{"compound": "TlFe(SO4)2", "space_group": "C2/m", "method": "PBEsol+U+V", "d-projected weight at the valence-band maximum (VBM) within PBEsol+U+V [%]": 1, "average linear-response Hubbard U [eV]": 7.17, "linear-response inter-site V averaged over the ligands [eV]": 1.73}
{"compound": "manganous sulfate", "space_group": "#82", "method": "PBEsol+U+V", "d-projected weight at the valence-band maximum (VBM) within PBEsol+U+V [%]": 10, "average linear-response Hubbard U [eV]": 7.31, "linear-response inter-site V averaged over the ligands [eV]": 1.50}
{"compound": "BaCoF4", "space_group": "#121", "method": "PBEsol+U+V", "d-projected weight at the valence-band maximum (VBM) within PBEsol+U+V [%]": 57, "average linear-response Hubbard U [eV]": 6.59, "linear-response inter-site V averaged over the ligands [eV]": 1.89}
{"compound": "BaFe(SO4)2", "space_group": "C2/m", "method": "PBEsol+U+V", "d-projected weight at the valence-band maximum (VBM) within PBEsol+U+V [%]": 9, "average linear-response Hubbard U [eV]": 8.13, "linear-response inter-site V averaged over the ligands [eV]": 1.33}
{"compound": "FeS2O7", "space_group": "#5", "method": "PBEsol+U+V", "d-projected weight at the valence-band maximum (VBM) within PBEsol+U+V [%]": 8, "average linear-response Hubbard U [eV]": 8.24, "linear-response inter-site V averaged over the ligands [eV]": 1.40}
{"compound": "CaFeF5", "space_group": "#15", "method": "PBEsol+U+V", "d-projected weight at the valence-band maximum (VBM) within PBEsol+U+V [%]": 26, "average linear-response Hubbard U [eV]": 5.18, "linear-response inter-site V averaged over the ligands [eV]": 1.57}
{"compound": "NaCoAlF6", "space_group": "#146", "method": "PBEsol+U+V", "d-projected weight at the valence-band maximum (VBM) within PBEsol+U+V [%]": 43, "average linear-response Hubbard U [eV]": 7.44, "linear-response inter-site V averaged over the ligands [eV]": 1.28}
{"compound": "galaxite (manganese(II) aluminate)", "method": "PBEsol+U+V", "d-projected weight at the valence-band maximum (VBM) within PBEsol+U+V [%]": 23, "average linear-response Hubbard U [eV]": 6.84, "linear-response inter-site V averaged over the ligands [eV]": 1.10}